With PBE, we obtain for KHgCl3 in Pm-3m an average DOS within approximately ±0.2 eV of the Fermi level of 0.077 states/eV per atom.

Calculations on Ag2PbPBr in Cmmm (on the lattice of K2PbPBr) with PBE (remark: doubtful) yield an average DOS within approximately ±0.2 eV of the Fermi level of 0.477 states/eV per atom.

Calculations on PbCaCu2Se4 in P4/mmm with r2SCAN yield an average DOS within approximately ±0.2 eV of the Fermi level of 0.299 states/eV per atom.

With PBE, we obtain for ordered Sn0.125Ge0.875 in Cm (+2% biaxial strain in the (001) plane, other dimensions held) an average DOS within approximately ±0.2 eV of the Fermi level of 0.064 states/eV per atom, a strain energy per atom of 7.863 meV/atom and a mean biaxial stress (tension positive) of 2.327 GPa.

Calculations on ordered PbSi0.5Ge1.5 in Cm (+2.4% uniaxial strain along [001]) with PBEsol yield an average DOS within approximately ±0.2 eV of the Fermi level of 0.113 states/eV per atom, a strain energy per atom of 2.388 meV/atom and a tension-positive uniaxial stress of 1.209 GPa.

Calculations on CaF2-type CoSi2 (-1% biaxial strain in the (001) plane) with PBE yield an average DOS within approximately ±0.2 eV of the Fermi level of 0.338 states/eV per atom and an average band velocity magnitude at EF of 7.527 10⁵ m/s.

With revPBE, we obtain for Ru3Pt in P-6m2 (-1.5% biaxial strain in the (0001) plane, other dimensions held) an average DOS within approximately ±0.2 eV of the Fermi level of 1.015 states/eV per atom.

Calculations on YRu2Si2 in I4/mmm with PBEsol yield an average DOS within approximately ±0.2 eV of the Fermi level of 0.508 states/eV per atom.

Calculations on MnFeCo4Ni2 in P3m1 with LDA yield an average DOS within approximately ±0.2 eV of the Fermi level of 1.301 states/eV per atom, a spin polarization around the Fermi energy of -17.93 % and a maximum site-projected spin moment of 1.983 μ_B.

Calculations on TiTaMo6 in P4/mmm (at 1.5 GPa) with revPBE yield an average DOS within approximately ±0.2 eV of the Fermi level of 0.578 states/eV per atom.

With PBEsol, we obtain for CaPd2P2 in I4/mmm (+2% biaxial strain in the (001) plane) an average DOS within approximately ±0.2 eV of the Fermi level of 0.349 states/eV per atom, a strain energy per atom of 6.350 meV/atom and a mean biaxial stress (tension positive) of 3.049 GPa.

With PBE, we obtain for Fe3PdPtNi in P3m1 an average DOS within approximately ±0.2 eV of the Fermi level of 0.567 states/eV per atom, a spin polarization around the Fermi energy of -49.55 % and a maximum site-projected spin moment of 2.803 μ_B.

With LDA, we obtain for Ge3C in R3m an average DOS within approximately ±0.2 eV of the Fermi level of 0.158 states/eV per atom.

With SCAN, we obtain for AgCdInSb2 in Cmc21 (+2% biaxial strain in the (001) plane) an average DOS within approximately ±0.2 eV of the Fermi level of 0.380 states/eV per atom.

Calculations on an atomically thin sheet of HfPtS2Te2 (+3% uniaxial strain in its plane, at right angles to a shortest lattice vector, other dimensions held) with PBEsol (remark: doubtful) yield an average DOS within approximately ±0.2 eV of the Fermi level of 0.229 states/eV per atom.

Calculations on KVOS in Pmm2 with PBEsol yield an average DOS within approximately ±0.2 eV of the Fermi level of 0.400 states/eV per atom, an average band velocity magnitude at EF of 2.451 10⁵ m/s, a spin polarization around the Fermi energy of 99.89 % and a maximum site-projected spin moment of 1.772 μ_B.

With PBEsol, we obtain for MoCr3Si4 in R3 an average DOS within approximately ±0.2 eV of the Fermi level of 0.977 states/eV per atom.

With r2SCAN, we obtain for AgGaSTe in Fmmm (at 1 GPa) an average DOS within approximately ±0.2 eV of the Fermi level of 0.512 states/eV per atom.

With r2SCAN, we obtain for Ti4CN2 in I4/mmm an average DOS within approximately ±0.2 eV of the Fermi level of 0.586 states/eV per atom.

With LDA, we obtain for Ti3Ta2Rh4Cu in P4mm an average DOS within approximately ±0.2 eV of the Fermi level of 1.032 states/eV per atom.

Calculations on TiAlO3 in R3c with LDA yield an average DOS within approximately ±0.2 eV of the Fermi level of 0.509 states/eV per atom, a spin polarization around the Fermi energy of 95.53 % and a maximum site-projected spin moment of 0.856 μ_B.

Calculations on LaSe in Fm-3m (on the lattice of LaS) with LDA yield an average DOS within approximately ±0.2 eV of the Fermi level of 0.527 states/eV per atom and an average band velocity magnitude at EF of 7.519 10⁵ m/s.

Calculations on TiTaNbC3 in I4mm with PBE yield an average DOS within approximately ±0.2 eV of the Fermi level of 0.319 states/eV per atom.

Calculations on AgAl in R-3m (-3% uniaxial strain along [1-100]) with PBE yield an average DOS within approximately ±0.2 eV of the Fermi level of 0.326 states/eV per atom.

Calculations on Sn4P3 in R-3m with LDA (remark: doubtful) yield an average DOS within approximately ±0.2 eV of the Fermi level of 0.324 states/eV per atom.

With r2SCAN, we obtain for a sheet of TaRe2S5Se (+2.4% uniaxial strain in its plane, at right angles to a shortest lattice vector) (remark: doubtful: the average over energy may be far from the value at the Fermi level itself, and can even change the other way) an average DOS within approximately ±0.2 eV of the Fermi level of 0.348 states/eV per atom.

Calculations on Mg3Sn in Pm-3m with PW91 yield an average DOS within approximately ±0.2 eV of the Fermi level of 0.408 states/eV per atom and an average band velocity magnitude at EF of 9.547 10⁵ m/s.

With WC, we obtain for SiC in P63/mmc an average DOS within approximately ±0.2 eV of the Fermi level of 0.101 states/eV per atom.

Calculations on tetragonal MoSi2 (-2% biaxial strain in the (110) plane) with PBE yield an average DOS within approximately ±0.2 eV of the Fermi level of 0.080 states/eV per atom, a strain energy per atom of 19.41 meV/atom and a mean biaxial stress (tension positive) of -11.89 GPa.

With LAK, we obtain for TaNbN in Cm (-1.6% biaxial strain in the (001) plane) an average DOS within approximately ±0.2 eV of the Fermi level of 0.331 states/eV per atom.

Calculations on LiRh in P-6m2 (-1% biaxial strain in the (0001) plane) with r2SCAN yield an average DOS within approximately ±0.2 eV of the Fermi level of 0.701 states/eV per atom, an average band velocity magnitude at EF of 4.754 10⁵ m/s, a strain energy per atom of 4.078 meV/atom and a mean biaxial stress (tension positive) of -4.580 GPa.

With LDA, we obtain for LaZnSb2 in P4/nmm an average DOS within approximately ±0.2 eV of the Fermi level of 0.407 states/eV per atom.